Simulation summary

Ac₂NI₂Cl (space group Ibam, no. 72), at a temperature of 600 K
functional: r2SCAN+rVV10
median heat-carrier speed in the most thermally conductive direction: 1.6 km s⁻¹
median relaxation time of heat-carrying phonons along the highest-κ direction: 2.6 ps

kaolinite Al₂Si₂O₅(OH)₄
functional: r2SCAN+rVV10 and r2SCAN
remark: signs depend on the cell's orientation
e11: -0.19 C/m²
e12: 0.19 C/m²
e13: -0.03 C/m²
e14: 0.01 C/m²
e15: 0.09 C/m²
e16: 0.05 C/m²

LaCrS3 (space group Pnma)
functional: r2SCAN and PBEsol+U
εs: 21

PrCr₂Si₂C (space group P4/mmm, no. 123)
functional: DFT-r2SCAN
one-dimensional rms displacement of Pr atoms at 0 K: 0.032 Å
one-dimensional rms displacement of Cr atoms at 0 K: 0.039 Å
one-dimensional rms displacement of Si atoms at 0 K: 0.047 Å
one-dimensional rms displacement of C atoms at 0 K: 0.055 Å